At the PET-MAD-S 1.6 (machine-learned potential) level, NbMoN₂ in No. 8 shows a volume of 10.4 Å³ per atom.
At the DFT (LDA) level, Ni₃Cu₄ in No. 139 (remark: doubtful: it includes the strain energy of another functional's geometry) shows a formation energy of 0.02 eV per atom.